Computed values

low-density amorphous InGaZnO<sub>4</sub> (4.75 g/cm³), Ga atom (neighbours O at 1.82, 1.85, 1.88 and 1.96 Å; nearest metal In at 2.94 Å; 2.52 Å from the defect) at interstitial H (charge +1; as a hydroxyl; nearest metals Zn at 2.4 Å, Ga at 2.5 Å, Ga at 2.6 Å, In at 2.8 Å and In at 3.0 Å) by HSE06 on r²SCAN geometries (remark: such values missed their lab check; a learned potential made the glass; includes a lasting rearrangement of the glass) => quadrupole coupling C_Q of ⁷¹Ga 22.5 MHz, field-gradient asymmetry η 0.58
HfZrO4 [Pc], Ga on Hf's site, net spin 2 μB at charge +1 and 1 μB at charge 0, in a metastable form at charge +1 by HSE06 (remark: the same atoms are lower as another defect; the host itself traps this carrier about as well) => transition level above valence band (+1/0) 0.47 eV, transition level below conduction band (+1/0) 5.15 eV
zinc-blende SiGe [F-43m], Re on Si's site, an ordered alloy, net spin 2 μB at charge +1 and 1 μB at charge 0 by r²SCAN (remark: one charge would lose its carrier to a band; such values missed their lab check) => relaxation energy (charge +1, from the geometry of charge 0) 0.04 eV, Huang Rhys factor (charge +1, from the geometry of charge 0) 1.7, effective phonon energy (charge +1, along the +1/0 configuration coordinate) 24 meV, relaxation energy (charge 0, from the geometry of charge +1) 0.04 eV, Huang Rhys factor (charge 0, from the geometry of charge +1) 1.7, effective phonon energy (charge 0, along the +1/0 configuration coordinate) 25 meV
interstitial H near the Si(110)/SiO<sub>2</sub> interface, 3.4 Å into the Si from interface 2, bonded to 2 Si at charge +1, bonded to 1 Si at charge -1, Fermi level at the VBM of Si, against H2 molecules by r²SCAN (remark: one site in one model; its depth differs with its charge; not checked against measurements) => formation energy (charge +1) 0.85 eV, formation energy (charge -1) 2.18 eV
monoclinic HfO2 [P21/c], Mo on Hf's site, in its lowest form at each charge by DD-r²SCAN (remark: the supercell may bias an open shell's anisotropy; not checked against measurements) => lowest principal value of the elastic dipole (positive if it expands the crystal) (charge 0) -5.3 eV, middle principal value of the elastic dipole (positive if it expands the crystal) (charge 0) -4.5 eV, highest principal value of the elastic dipole (positive if it expands the crystal) (charge 0) -2.2 eV
gaseous tris(dimethylamino)arsine (As(NMe2)3), As atom (bonded to 3 N), isolated, in vacuum by r²SCAN on r²SCAN+rVV10 geometries => Bader charge of As (ground state) 1.38 e, Bader charge of As (with the core hole, counting its charge) 1.33 e
aqueous cleavage of the Si-Si bond of SiH2(OH)-SiH2CH3 (a cluster model of carbon-doped silicon) by HF2⁻, 1 M etchant, 3 more waters treated explicitly, associative channel by r²SCAN-D4/SMD//B3LYP-D4 (remark: this method missed its lab check) => Gibbs energy barrier at 25 °C (largest rise from the reactants or any minimum reached first) 84.1 kJ/mol, log10 of the Eyring rate per bond in s⁻¹ (25 °C, 1 mol/L of etchant) -1.9
fifth intermediate in the aqueous cleavage of the Si-N bond of Si(NHSiH3)2(OH)-NHSiH3 (a cluster model of silicon nitride) by water (helped by H3PO4), 3 further explicit waters, etchant at 1 mol/L, associative path; at this point: adduct by ωB97M-V/SMD//B3LYP-D4 => Si-N Wiberg bond order (bond to the leaving group) 0.43, intrinsic atomic orbital charge on the central Si 1.78 e, intrinsic atomic orbital charge on the leaving N -0.93 e